compound  symmetry  system  functional  result
Ge1 Si2 Sn1  P-4m2, tetragonal  1:1 superlattice  vdW-DF-C09  cell volume per atom 24.7 Å³/atom
Ni1 Sb2 Sn1  P3m1, trigonal  -  WC  density of states within about 0.4 eV of the Fermi energy 0.604 states/eV per atom
Ge4 Po1 S1 Te2  Fmm2, orthorhombic  -  PBEsol  formation energy -0.07 eV per atom
Al1 Cu2 Ga1 N2 Sr2  P4mm, tetragonal  1:1 superlattice  r²SCAN  calculated energy gap 0.00 eV
CrMoB  P4/nbm  2 + 2 superlattice  MACE-MPA-0 (machine-learned potential)  cell volume per atom 10.7 Å³/atom
Co2 Fe1 Ni2  P4/m, tetragonal  1:1 superlattice  MEAM (force field)  incompressibility 205 GPa
Ca1 Co2 Ge1 Si1  I4mm, tetragonal  -  PBEsol  cell volume per atom 15.1 Å³/atom
Ag1 C1 O3  R-3c, rhombohedral  -  rSCAN  density of states within about 0.4 eV of the Fermi energy 0.486 states/eV per atom